DFT results

hexagonal ZrNi2Cu3 in P6/mmm, no. 191 | DFT (PBEsol) | E_form -0.20 eV per atom
rhombohedral Ti2Pd2GeSi in R3m, no. 160 | SevenNet-l3i5 (machine-learned potential) (remark: without LO-TO splitting) | highest Γ-point phonon frequency 291 1/cm
trigonal RaMgPH in P3m1, no. 156, lattice parameters set to RaMgAsH values | PET-MAD-S 1.6 (machine-learned potential) (remark: without LO-TO splitting) | highest Γ-point phonon frequency 1002 1/cm
rhombohedral Cu4Ni2Sn3Sb3 in R32, no. 155, biaxial ε_∥ = +1%, (11-20) plane | HSE06 hybrid DFT | V/N 18.4 Å³/atom